DFT results

crystal, space group, case, functional, result, experiment
GaSiCN, I2_12_12_1, -, r2SCAN, atomic volume 11 Å³/atom, -
BeSiSb2, Pna21, -, TASK, calculated TASK band gap indirectness (E_dir − E_g) 0.27 eV, -
Ba3Mg6Bi5Sb, P-3m1, -, HSE06, calculated E_g (direct) 1.18 eV, -
PrTa2Si2C, P4/mmm, -, "r2SCAN, with independent particles", "k (film, λ = 365 nm) 2.52; thin-film refractive index (n) at λ = 365 nm 3.01", -
GaSbO4, Cmmm, -, r2SCAN, calculated density 6.56 g cm⁻³; cohesive energy per atom 4.59 eV/atom, "GaSbO4 (rutile, P42/mnm): density 6.54 g/cm³"
ZnSnP2, Pmc21, "start: r²SCAN, carriers: holes", G0W0@r2SCAN, "hole mass m_h at the G_0W_0 level (min. over directions) 0.48 m_e; one-shot GW effective mass of holes in the heaviest direction 0.96 m_e; assured m*_DOS,h (G₀W₀) 0.62 m_e; G0W0 Fermi surface complexity factor for holes 0.9; assured Fermi surface complexity factor for holes from G0W0 0.9", -
HgCd2ZnSe4, P-42m, -, HSE06, calculated E_gap 1.2 eV, -
MgCdSb4, C222_1, -, strained cells' stresses (r2SCAN+rVV10), longitudinal modulus M passed to AMSET 63 GPa, -
tetragonal Mo5Si3, I4/mcm, (321) surface, r2SCAN, work function Φ 4.4 eV, -
MnHg2In4Sn2, C2/m, -, r2SCAN, ΔE_f 0.0 eV/atom, -
CsK2TaTe4, Pnma, -, HSE06, calculated E_g (direct) 2.10 eV, -
Sc3AsSeS, P3m1, -, r2SCAN+rVV10, calculated E_gap 0.0 eV, -
Ra4Re6O19, I23, -, r2SCAN, net spin moment 0.0 μ_B/atom, -
HfZrCu2 (110), Cm, -, r2SCAN, surface energy γ 1.8 J m⁻², -
HfMn, Pm-3m, "double counting: fixed, bands: r2scan, kelvin: 600, wavelength: 5000", "r2SCAN+DMFT at 600 K with a fixed double counting, paramagnetic, from the conductivity under 0.5 eV", DMFT plasma frequency from the optical conductivity below 0.5 eV 4.76 eV, -
Zr3Ti2TaO, Fd-3m, -, r2SCAN, atomic volume 17 Å³/atom, -
Li7MgCu4Ge3Si, P-42m, -, r2SCAN+rVV10, elastic shear modulus 50 GPa; Young's modulus 122 GPa, -
NaSrLaZn3O6, P2_12_12_1, -, Boltzmann equation in r2SCAN, fraction of the phonon thermal conductivity carried by interband tunneling at room temperature (r2SCAN BTE) 27.64 %; ratio of maximum to minimum directional lattice thermal conductivity at room temperature from the Boltzmann transport equation with the r2SCAN functional 1.26; minimum principal component of κ_ph(300 K) from the BTE at the r²SCAN level 1.99 W/m·K; mean relative phonon linewidth at room temperature (r2SCAN) 4.2 %; r²SCAN-calculated mean κ_ph at room temperature 2.28 W/m·K, -
Li2YScSe2S2, R-3m, -, r2SCAN, calculated density 3.74 g cm⁻³; ΔE vs. competing phases 17 meV/atom; cohesive energy per atom 4.76 eV/atom, -
Ba2SiP4, I-42d, -, HSE06, "N_v*K* (electrons, HSE06) 2.6; m_e* (HSE06, lightest direction) 0.39 m_e; maximum eigenvalue of the electron effective mass tensor at the HSE06 level 1.57 m_e; smallest HSE06 direct gap between the first and second conduction bands near the band edge 0.40 eV; assured electron complexity factor (HSE06) 2.6; assured HSE06 electron DOS effective mass 1.47 m_e", -
GaAl2As3, P3m1, -, r2SCAN, calculated density 4.22 g cm⁻³; ΔE vs. competing phases 2 meV/atom; cohesive energy per atom 3.67 eV/atom, -
AlB2-type yttrium diboride, -, -, r2SCAN, elastic shear modulus 158 GPa; Young's modulus 360 GPa, -
KSrTiTaO6, F-43m, -, r2SCAN, net spin moment 0.0 μ_B/atom, -
Pb2Se11, P1, -, HSE06, calculated E_g (direct) 1.51 eV; calculated SOC-corrected band gap 1.16 eV, -